## hydroxylated monoclinic HfO2(-111), with 2.3 terminal OH and 2.3 bridging OH per nm², loss peak (mostly the O-H stretch of OH bonded to Hf) in the infrared difference spectrum (after less before, reacting groups only, field normal to the surface, 20 cm-1 line width) of the step O-H* + Ru(EtCp)(dmpd) → O-Ru(EtCp)* + Hdmpd (dmpd = 2,4-dimethylpentadienyl), 1.3 nm² cell
r²SCAN+rVV10 results
remark: such values missed their lab check in r2SCAN+rVV10; the product may have lower forms
band position (harmonic approximation): 3809 cm-1

## (101) surface of α-cristobalite SiO2 with 4.9 Q³ silanols/nm², band of the umbrella of CH3 bonded to C (mixed with the C-C stretch of CH2 bonded to C and Ru; 4 modes per cell) at the reacting site after the step O-H* + Ru(EtCp)(dmpd) → O-Ru(dmpd)* + EtCpH (dmpd = 2,4-dimethylpentadienyl), computational cell 1.6 nm² in area
GGA-PBEsol results
remark: such values missed their lab check in r2SCAN+rVV10; the product may have lower forms
mean harmonic wavenumber weighted by IR intensity: 1343 cm-1

## diamond cubic Si (space group Fd-3m), B on Si's site next to interstitial Co, charge 0, C3v symmetry, local vibrational mode: the highest of 2, mainly a stretch of Si-B
HSE06 at r²SCAN's lattice results
harmonic frequency calculated in the 64-atom host supercell with one k-point: 644 cm-1

## InGaZnO4 (space group P2/m, #10), defect pair of aluminum on the gallium site and a native oxygen interstitial, Ga and Zn ordered in rows, charge -2, C1 symmetry, local vibrational mode: the highest of 3 found about its light atoms
r2SCAN meta-GGA results
remark: its lab check passed, but had no case like this; the structure may be metastable in r2SCAN
harmonic wavenumber ν̃: 827 cm-1
harmonic LVM frequency with the defect's ¹⁶O replaced by ¹⁸O: 825 cm-1
harmonic wavenumber after ¹⁶O → ¹⁸O isotopic substitution of one oxygen atom 1.75 Å from the defect's aluminum: 800 cm-1

## zinc-blende GaAs (space group F-43m), Ga on As's site next to N on As's site, charge -1, Cs symmetry, local vibrational mode: the highest of 3
r2SCAN meta-GGA results
remark: a nearby empty level may soften the modes too much; the cell may be too small
harmonic wavenumber ν̃: 480 cm-1
harmonic frequency calculated in the 64-atom host supercell with one k-point: 486 cm-1
localised-mode wavenumber in the harmonic approximation for ¹⁵N rather than ¹⁴N on the defect's N site: 464 cm-1

## pristine Ru(0001), band of the Zn-C stretch of CH2 bonded to C and Zn (one mode per cell) at the reacting site before the step ZnEt* → Zn* + Et* (earlier: ZnEt2 dissociates at its bond to Et), computational cell 1.0 nm² in area
r²SCAN+rVV10 results
remark: such values missed their lab check in r2SCAN+rVV10
band position (harmonic approximation): 516 cm-1
harmonic freq. (deuterated, H → D): 472 cm-1

## a-Si3N4 surface (4.3 NH2 nm⁻², 4.3 NH nm⁻²), band of the C-H stretch of CH3 bonded to N (the 3rd highest in wavenumber of 3 such; one mode per cell) at the reacting site after the step N-H* + Hf(NMe2)4 → N-Hf(NMe2)3* + HNMe2, computational cell 1.2 nm² in area
r²SCAN+rVV10 results
remark: such values missed their lab check in r2SCAN+rVV10; one small patch, and a learned potential made the glass; the product may have lower forms
band position (harmonic approximation): 2947 cm-1
anharmonic vibrational frequency in the Morse approximation: 2817 cm-1
harmonic freq. (deuterated, H → D): 2129 cm-1